First-principles data

DFT-HSE06 run on w-aluminum nitride, (Ge_Al–Li_Al) defect complex, charge +1, spin 1, about C1 symmetry, nucleus: Al with 4 N at 1.87 to 1.89 Å, 1.89 Å from the atom with the most spin, mean of 2 alike (remark: the ground state is unsure; the isotropic part lacks core polarization) finished: isotropic ²⁷Al hyperfine coupling a = -13.4 MHz, axial ²⁷Al hyperfine coupling b (A∥ = a + 2b) = 0.61 MHz
r²SCAN+rVV10 on r²SCAN geometries run on an extra Ga atom in amorphous Zn2SiO4, Fermi level at mid-gap (remark: not checked against measurements; a learned potential made the glass) finished: most stable charge state = 3 e
r²SCAN+rVV10 run on clean Si(001)-2×1, strained by +3.0% in its plane, neutral Sb atom on Si's site, 2.51 nm² cell (remark: a bare dimer is flat rather than buckled in some state; a structure isn't fully relaxed; on this stretched face a flat dimer may be lower; the reference has a trapped carrier, so it depends on that one's depth) finished: mean length of the Sb atom's bonds to the host (in the top atomic layer) = 2.64 Å, mean length of the Sb atom's bonds to the host (in the third atomic layer (under a dimer row)) = 2.79 Å
ωB97M-V//ωB97X-D3(BJ) run on gaseous CrO2(NEtMe), name: (ethylmethylamido)dioxochromium (remark: not checked against measurements) finished: adiabatic electron affinity = 2.20 eV
r²SCAN on HSE06 geometries run on monoclinic hafnium oxide (P21/c), (La_Hf–Ta_Hf) defect complex, charge +1, spin 1/2, about C1 symmetry, nucleus: La with 7 O at 2.29 to 2.42 Å, part of the defect, 2.35 Å from the atom with the most spin finished: net spin on the atom (in its Voronoi cell) = 0.025 electrons
ωB97X-D3(BJ) run on product complex of the gas-phase protolysis Pt(CH3)3Cp + HBr → Pt(CH3)3Br + CpH, singlet finished: entropy at 298 K and 1 bar relative to the separated reactants = -149.8 J/(mol K), total Hirshfeld charge on the first reactant's atoms = 0.33 e
RPBE//rev-vdW-DF2 run on SiCl4* → SiCl3* + Cl* on Ni/Si-terminated NiSi(111) with 1.9 Cp/nm² preadsorbed, 1.54 nm² cell (remark: the saddle is mainly another motion than the bond's breaking; the reactant is unbound in this method, so this means little) finished: activation barrier from the adsorbed reactant = 0.84 eV
ωB97M-V/SMD//B3LYP-D4 run on the aqueous cleavage of the Si-O bond of Si(OH)F2-OSiH3 (a cluster model of SiO2) by H3PO4 with H3O⁺, 3 further explicit waters, etchant at 1 mol/L, its parts already together, associative path (remark: this method missed its lab check) finished: Gibbs energy barrier at 25 °C (largest rise from the reactants or any minimum reached first) = 64.0 kJ/mol, log10 of the Eyring rate per bond in s⁻¹ (25 °C, 1 mol/L of preassociated etchant) = 1.6
DFT-r2SCAN run on a-InGaO (In:Ga = 1:5), Ga atom (bonded to 6 O; to 5 O without the defect; 3.93 Å from the defect) at an O vacancy holding one H (charge +1; as H on metal; the missing O was bonded to 4 Ga; nearest metals Ga at 1.9 Å, Ga at 2.2 Å, Ga at 2.3 Å, Ga at 2.5 Å and Ga at 3.3 Å) (remark: such values missed their lab check; a learned potential made the glass) finished: quadrupole coupling C_Q of ⁷¹Ga = 18.7 MHz, field-gradient asymmetry η = 0.84
harmonic transition-state theory on r²SCAN+rVV10//rev-vdW-DF2 run on reaction Rh(acac)(cod)* → Rh(acac)* + cod* on Rh(211) precovered with 1.1 acac per nm², 1.78 nm² cell, acac: acetylacetonate, cod: 1,5-cyclooctadiene (remark: the same calculation in rev-vdW-DF2 missed its lab check on clean surfaces' barriers; the barrier may be far too high, as the path may not begin at the reactant's lowest pose; close to its periodic image, so may depend on the cell's size; DFT didn't follow the whole path; the slab's lower magnetic state isn't used; may be too fast, as any rise to the separated fragments isn't counted) finished: log10 of the forward rate constant in s⁻¹ (200 °C) = 0.2, log10 of the forward rate constant in s⁻¹ (300 °C) = 2.5, log10 of the forward rate constant in s⁻¹ (400 °C) = 4.2, log10 of the reaction probability per collision from the gas (300 °C, if the layer doesn't block it) = 0.0
r²SCAN+rVV10//rev-vdW-DF2 run on reaction AlH(CH3)2* → AlH(CH3)* + CH3* on Al-terminated θ-CuAl2(001) precovered with 3.8 (Cp) per nm², 1.83 nm² cell (remark: the same calculation in rev-vdW-DF2 missed its lab check on clean surfaces' barriers; the barrier may be far too high, as the path may not begin at the reactant's lowest pose; the saddle has no imaginary mode on a rigid slab; the surface itself rearranges; the layer rearranges into a higher form than its reference, and a lower one may exist; the search may have missed a lower arrangement of the layer; it binds differently on the clean surface; the clean surface's cell may differ in width) finished: energy of the transition state less that on the clean surface, both relative to the gas = 1.99 eV
r²SCAN+rVV10 run on Si(100)-(2×1), with one H on each dimer atom, band of the antisymmetric deformation of CH3 bonded to C (mixed with the scissor of CH2 bonded to C and N; 15 modes per cell) at the reacting site after the step Si-H* + Hf(NEt2)4 → Si-Hf(NEt2)3* + HNEt2, 1.2 nm² cell (remark: not checked against measurements; the product may have lower forms) finished: infrared intensity (per cell, field normal to the surface) = 20 km/mol
DFT-r2SCAN run on amorphous In-Ga-Zn oxide (In:Ga:Zn = 2:3:1), O atom (bonded to 1 In and 2 Ga; 3.02 Å from the defect) at interstitial H (charge +1; as a hydroxyl; nearest metals Zn at 2.5 Å, Ga at 2.6 Å, In at 2.6 Å, In at 2.7 Å and In at 2.7 Å) (remark: not checked against measurements; a learned potential made the glass; without the cell's charged background, about 0.2 eV higher per unit of positive charge; with the core hole its sign may differ) finished: initial-state O 1s binding-energy shift (relative to its element's mean in the defect-free film) = -0.11 eV, initial-state O 1s binding-energy shift (relative to the same atom without the defect) = 0.03 eV
DD-r²SCAN run on zircon-type hafnium silicate, Zn_Hf defect, net spin 1 μB at charge -1 and 0 μB at charge -2 (remark: one charge is never the lowest (negative U); such values missed their lab check) finished: emission width at 0 K (electron capture at charge -1) = 0.62 eV
DD-PBE0 run on interstitial H in a non-crystalline In-Al-Zn mixed oxide (In:Al:Zn = 3:1:2 by moles of metal) (remark: a learned potential made the glass; not checked against measurements; some of its traps are shallow in r2SCAN, and may ionise in a larger cell) finished: standard deviation over samples of the transition level (+1/-1, between each charge's most stable site) = 0.09 eV
one-shot HSE06 on r²SCAN+rVV10 orbitals and geometries run on isolated slab with 8 metal-atom layers built from bulk ferroelectric Pca21 Hf0.5Zr0.5O2 in the (011) orientation, polar axis c, Hf and Zr in alternate planes, with 2 H2O taken up on each face and 1 × (H⁺ taken off on the positive face and H⁺ added on the negative face) per 37 Å² cell (remark: not checked against measurements; the bare film is only metastable) finished: energy change from the bare film (per cell, taking up H2O, negative if favorable) = -6.367 eV